Computed values

* AgBiOSe in P4/nmm, (101) surface, 3.7 Å film: HSE ionization potential 4.84 eV
* Sb2Te3 in P-3m1, sheet, 1 layer: r2SCAN+D3(BJ) ionization potential 5.07 eV
* BeHg3S4(100) surface in I-42m, film thickness 8.4 Å: HSE ionization potential 6.87 eV
* SrB2C2(100) surface in I4/mcm, film thickness 10.8 Å: HSE ionization potential 4.81 eV
* MgCd2Hg2Te5(11-20) surface in R3m, film thickness 6.9 Å: HSE ionization potential 5.62 eV
* CaLaAgTe3 in P21/m, (110) surface, 7.7 Å film: HLE16 ionization potential 5.63 eV
* InGaBi2(110) surface in I-42d, film thickness 6.9 Å: HSE ionization potential 4.41 eV
* Ba2PbF6(001) surface in Immm, film thickness 19.2 Å: SOGGA ionization potential 5.09 eV